* Ti5Si3 (P63/mcm), N trapped at a vacancy of Si, N next to 4 Ti, including the vacancy's formation, N taken from NH3 with release of H2, removed Si referred to the pure element: PBEsol on rescaled r2SCAN geometries (remark: not checked against measurements; a site further from the vacancy may bind it more) solution energy E_sol excluding zero-point energy 2.30 eV, energy of solution corrected for zero-point vibrations using r2SCAN frequencies 1.84 eV
* NiSi (Pnma), randomly placed Mg atoms on Si sites, 6.2 per 100 lattice sites, or 12% of the Si sites, atoms at rest, averaged over directions: PBEsol + Kubo-Greenwood (remark: a cell changed shape, which a film might not allow) residual electrical resistivity 50.5 μΩ cm, residual resistivity per unit defect concentration 8.1 μΩ cm per % of sites
* amorphous In-Ga-Zn-O (In:Ga:Zn = 3:1:1), Ga atom (bonded to 4 O and 1 H; to 6 O without the defect; 2.14 Å from the defect) at an O vacancy holding two H (charge 0; as two H on metals; the missing O was bonded to 1 In and 2 Ga; nearest metals Ga at 2.0 Å, Ga at 2.2 Å, In at 2.7 Å, In at 3.4 Å and In at 3.6 Å): DFT (r2SCAN) (remark: not checked against measurements; a learned potential made the glass; with the core hole its sign may differ) initial-state Ga 1s binding energy relative to the average for gallium in the defect-free film 0.34 eV, Ga 1s binding energy shift without final-state effects, relative to the same atom in the absence of the defect 0.65 eV
* gaseous GeMe3(OAc), name: (acetato)trimethylgermane: binary-encounter-Bethe (BEB) theory on G0W0 levels//ωB97X-D3(BJ) (remark: not checked against measurements) total electron ionization cross section at 12 eV 0.445 Å², total electron ionization cross section at 15 eV 2.10 Å², total electron ionization cross section at 20 eV 6.79 Å², total electron ionization cross section at 30 eV 13.7 Å², total electron ionization cross section at 50 eV 19.5 Å², total electron ionization cross section at 70 eV 20.8 Å²
* AlSb (F-43m) with Be on 1.56% of the Al sites (2.7×10²⁰ cm⁻³), periodic array of neutral dopants, at the undoped r2SCAN+rVV10 lattice, no spin-orbit coupling: LAK on r2SCAN geometries (remark: not checked against measurements) host-core-aligned shift of the valence band maximum (VBM) with doping 0.045 eV, remaining spectral weight at the top of the valence band 98 %, percentage contribution of beryllium to the valence band maximum (VBM) 0.5 %, change in CBM energy due to doping, with the host atom cores as reference 0.027 eV, spectral weight PKm(k) of the conduction band edge state 100 %, projection of the CBM state onto Be 0.2 %
* amorphous-phase In₂O₃, In atom (bonded to 6 O; 3.47 Å from the defect) at an O vacancy holding one H (charge +1; as H on metal; the missing O was bonded to 4 In; nearest metals In at 2.0 Å, In at 2.1 Å, In at 2.2 Å, In at 2.9 Å and In at 3.5 Å): DFT (r2SCAN) (remark: such values missed their lab check, which had only other elements; a learned potential made the glass) C_Q(¹¹⁵In) 316 MHz, electric field gradient asymmetry parameter 0.12
* a-InGaZnO₄ model prepared by cooling at 3 K/ps, O atom (bonded to 2 In and 1 Ga; to 3 In and 1 Ga without the defect; 3.73 Å from the defect) at interstitial H (charge -1; as a hydroxyl; nearest metals Zn at 2.5 Å, In at 2.5 Å, Zn at 2.5 Å, In at 2.6 Å and Zn at 2.6 Å): LAK on r2SCAN geometries (remark: such values missed their lab check; a learned potential made the glass; it may ionize in a larger cell; metals trap two of the electrons, and in HSE06 such forms are almost never as stable as charge +1; includes a lasting rearrangement of the glass) nuclear quadrupole coupling constant C_Q of ¹⁷O 3.68 MHz
* amorphous In-Zn oxide (In:Zn = 1:1), In atom (bonded to 5 O; 2.76 Å from the defect) at interstitial H (charge +1; as a hydroxyl; nearest metals Zn at 2.3 Å, Zn at 2.3 Å, Zn at 2.6 Å, In at 2.6 Å and In at 2.8 Å): DFT (r2SCAN) (remark: such values missed their lab check, which had only other elements; a learned potential made the glass) C_Q(¹¹⁵In) -155 MHz, electric field gradient asymmetry parameter 0.27
* a-GaZnO (Ga:Zn = 1:1), hydroxyl's O at an O vacancy holding two H (charge +2): r2SCAN ΔSCF (remark: a learned potential made the glass; without the cell's charged background, about 0.2 eV higher per unit of positive charge; some sites include a lasting rearrangement of the glass) O 1s XPS binding-energy shift from the element's mean in the defect-free film (8-site average) 1.54 eV, O 1s core-level shift (CLS) from the mean O 1s BE of the defect-free film, minimum across 8 sites 1.24 eV, highest O 1s core-level shift among 8 sites, relative to the mean O 1s binding energy of the defect-free film 1.94 eV, O 1s core-level shift (CLS) averaged over the 3 sites with 2 Ga as bonded neighbours and referenced to the mean O binding energy in the defect-free film 1.76 eV, O 1s core-level shift (CLS) averaged over the 3 sites with 3 Zn as bonded neighbours and referenced to the mean O binding energy in the defect-free film 1.41 eV
* gas-phase insertion MoCp2Cl2 + SiCl2 → Mo(SiCl3)Cp2Cl: ωB97X-D3(BJ) length of the reacting Mo–Cl bond in the first reactant 2.44 angstrom, Mayer bond order of the reacting Mo-Cl bond in the first reactant 0.91, Hirshfeld atomic charge on molybdenum in reactant 1 0.50 e
* additional N atom in a-Ru₇₂B₂₈, in one cell, at the highest saddle of the easiest endless path, with nearby atoms Ru 1.88, Ru 1.90, Ru 1.93, Ru 1.97, Ru 2.32 Å away, without zero-point energy: RPBE on rescaled r2SCAN geometries (remark: not checked against measurements; for H in metallic glasses such barriers are mostly above the measured ones; a learned potential made the glass) Ea,perm (per atom, vs. N₂ gas) 2.34 eV, Ea,diff 1.54 eV
* bare Co(0001), surface Co atom (bonded to 9 Co, and to C of the adsorbate; 0.1 Å above the adsorbate-free surface's top heavy atom; one of 3 alike) beside reacted COS (split into CO (on Co) and S (on Co)), coverage 1.19 per nm²: r2SCAN on r2SCAN+rVV10 geometries (remark: other products may be lower) net Bader charge of the cobalt atom in the ground state 0.09 e, q_Bader(Co) with the core hole (hole charge included) -0.03 e, ground-state local spin moment of Co 1.62 μB, spin magnetic moment localised on the cobalt site with the core-level vacancy present 0.34 μB
* a-InGaO (In:Ga = 1:2), O atom (bonded to 2 In and 2 Ga; to 2 In and 1 Ga without the defect; 2.43 Å from the defect) at an O vacancy holding one H (charge +1; as H on metal; the missing O was bonded to 1 In and 3 Ga; nearest metals Ga at 1.9 Å, Ga at 1.9 Å, Ga at 2.4 Å, In at 2.7 Å and Ga at 3.2 Å): LAK on r2SCAN geometries (remark: such values missed their lab check; a learned potential made the glass; the sign means little, as η is near 1) nuclear quadrupole coupling constant C_Q of ¹⁷O 2.49 MHz
* amorphous In-Zn oxide (In:Zn = 1:5), Zn atom (bonded to 4 O; 3.48 Å from the defect) at an O vacancy (charge 0; the missing O was bonded to 4 Zn; nearest metals Zn at 1.7 Å, Zn at 1.8 Å, Zn at 1.9 Å, Zn at 2.1 Å and Zn at 3.2 Å): DFT (r2SCAN) (remark: not checked against measurements; a learned potential made the glass; it may ionize in a larger cell; with the core hole its sign may differ) initial-state Zn 1s binding energy relative to the average for zinc in the defect-free film -0.14 eV, Zn 1s binding energy shift without final-state effects, relative to the same atom in the absence of the defect 0.02 eV
* β-Si₃N₄(0001) (6.0 NH₂/nm², 6.0 NH/nm²), N atom (in C4H12N2Si; bonded to 2 C and Si; accepting an H bond from N; one of 2 alike) of the adsorbed product of the step N-SiH(NMe2)2* + H → N-Si(NMe2)2* + H2 (earlier: SiH(NMe2)3 binds at N-H and loses NMe2 as HNMe2), coverage 0.67 per nm²: r2SCAN ΔSCF on r2SCAN+rVV10 geometries (remark: not checked against measurements; the product may have lower forms) N 1s binding energy shift with respect to N bound to 2 C and one Si in gaseous tris(dimethylamino)silane -1.06 eV, N 1s core-level shift in the initial-state approximation, referenced to N bonded to 2 C and Si in gaseous HSi(NMe2)3 -0.03 eV, final-state component of the N 1s XPS shift relative to N with 2 C and Si neighbors in gaseous tris(dimethylamino)silane -1.03 eV
* amorphous In-Ga-Zn oxide (In:Ga:Zn = 2:1:3), O atom (neighbours Ga at 1.89 Å (which has 4 O), Zn at 1.95 Å (5 O), Zn at 1.96 Å (4 O), In at 2.18 Å (6 O)), defect-free, quenched sample 4, 1 eV broadening, energy scale calibrated to ZnO's measured peak: r2SCAN with a full core hole (remark: not checked against measurements; a learned potential made the glass) X-ray absorption cross-section σ at O K-edge peak 1 of 2 1.12 Mb, O K-edge XANES peak height (absolute cross section, 2nd of 2 peaks) 0.94 Mb